First-principles data

Hg2Mo2Ni3Ir (space group I4mm); RPA@r2SCAN; formation enthalpy 0.08 eV per atom
Hf6IrSb2 (space group P31m); r2SCAN+SOC; density of states within about 0.4 eV of the Fermi energy 0.570 states/eV per atom
Mg6S5Se (space group C2/m); SCAN+rVV10; atomic volume 17.8 Å^3/atom
Co2ZnGe (space group P4/mmm), (110) facet, 6.0 Å film; r²SCAN; average nearest-neighbor distance 2.390 Å; separation of the film's two opposite outermost atomic planes 4.435 Å; shortest interatomic distance 2.306 Å
α-ZrI2 (space group P21/m), sheet, 2 layers; HSE12; ionization potential (IP) 4.50 eV
WMo2Ru3 (space group P-6m2), neutral Mo(W), 54-atom cell; r²SCAN; density of states within about 0.4 eV of the Fermi energy 0.868 states/eV per atom
L12 MnNi3 (space group Pm-3m); r²SCAN; density of states within about 0.2 eV of the Fermi energy 0.475 states/eV per atom; average band velocity magnitude at E_F 4.205 10⁵ m/s; spin polarisation in the vicinity of the Fermi level -30.10 %; max. atomic spin moment m_s 3.615 μB; vs measured: ordered moment 3.2 μB (for Mn, ordered alloy)
Ba2Ag (space group P-3m1), Cd(Ag), 1 in 9; r²SCAN; density of states within about 0.4 eV of the Fermi energy 1.049 states/eV per atom
HfCoNiIn (space group F-43m), (110) facet, 6.6 Å film; HSE (remark: doubtful: it includes the strain energy of another functional's geometry); surface energy σ 1.98 J/m^2
Ni2AgAl3 (space group P3m1), Cu(Ni) (6-fold site), 1 in 8; HSE; density of states within about 0.4 eV of the Fermi energy 0.339 states/eV per atom
Y4In2O (space group I4/mmm), neutral Y-on-In antisite, 35-atom cell; HLE17; density of states within about 0.4 eV of the Fermi energy 0.744 states/eV per atom
Ba2As (space group Fm-3m), (110) facet, 16.4 Å film; GGA-PBEsol; electron work function 2.39 eV
CsVS3 (space group P-1), (100) facet, 10.3 Å film; r²SCAN (remark: doubtful); surface energy σ 0.20 J/m^2
La4SnSb2 (space group I-42d), Ga(Sn), 1 in 4; DFT-LDA (remark: doubtful: it includes the strain energy of another functional's geometry); substitution energy E_sub 0.83 eV
SrBiO2Br (space group P21/m); HSE; calculated band gap 4.63 eV
SbAs3N4O4 (space group P1); MACE-MPA-0 (machine-learned potential); shear sound speed (polycrystalline) 2.073 km s⁻¹; θ_D^el 263.5 K
Mo8CP3 (space group P422); mBEEF (remark: doubtful: it includes the strain energy of another functional's geometry); formation enthalpy -0.09 eV per atom
Y5CuTe4 (space group I4/m), (110) surface, 20.1 Å film; GGA-PBEsol (remark: doubtful: the average over energy may be far from the value at the Fermi level itself, and can even change the other way); density of states within about 0.2 eV of the Fermi energy 0.487 states/eV per atom
LaTa2Fe3 (space group P4/mmm), (110) facet, 8.6 Å film; GGA-PBEsol; density of states within about 0.2 eV of the Fermi energy 1.188 states/eV per atom; spin polarisation in the vicinity of the Fermi level -43.13 %; max. atomic spin moment m_s 1.133 μB
HfZrTiN3 (space group P-6m2), O(N) (next to 3 Hf, 2 N and 3 Ti), 1 in 24; HSE; density of states within about 0.4 eV of the Fermi energy 0.230 states/eV per atom
LaScAl4 (space group Pmma), Si substituting for Al (site 1 of 3), 1 in 16; DFT-LDA; density of states within about 0.4 eV of the Fermi energy 0.533 states/eV per atom
In4Ga2TeSe5 (space group P3m1), Si substituting for Ga (next to 1 In and 3 Se), 1 in 6; r2SCAN+D3(BJ) (remark: doubtful: the moment doesn't fit the electron count, so bands are partly filled on this k-mesh); calculated maximum bandgap in the neighbourhood of the Fermi energy 0.244 eV; calculated gap between the highest occupied and lowest unoccupied levels 0.000 eV
NiCu2Al (space group I4/mmm); GGA-PBEsol; density of states within about 0.2 eV of the Fermi energy 0.430 states/eV per atom; average band velocity magnitude at E_F 6.850 10⁵ m/s
rutile VO2 (space group P42/mnm), Se substituting for O, 12.5% Se; r2SCAN+rVV10; density of states within about 0.4 eV of the Fermi energy 0.275 states/eV per atom; spin polarisation in the vicinity of the Fermi level 99.46 %; net spin magnetization integrated over the cell 4 μB; max. atomic spin moment m_s 1.114 μB